DFT results

2H-TaSe2 (P63/mmc), Ge substituting for Ta, 1 in 8 by vdW-DF (remark: doubtful: it includes the strain energy of another functional's geometry) => energy of substitution 3.0 eV